DFT results

crystal & system & method & remark & gallium-71 quadrupolar coupling C_Q [MHz] \\
\hline
amorphous InGaZnO4 quenched at 270 K/ps & Ga atom (bonded to 4 O; 3.71 Å from the defect) at an O vacancy holding one H (charge +1; as H on metal; the missing O was bonded to 2 In and 1 Zn; nearest metals Zn at 1.9 Å, In at 2.1 Å, In at 2.3 Å, Ga at 3.2 Å and Ga at 3.3 Å) & HSE06 on r2SCAN geometries & such values missed their lab check; a learned potential made the glass & 19.6 \\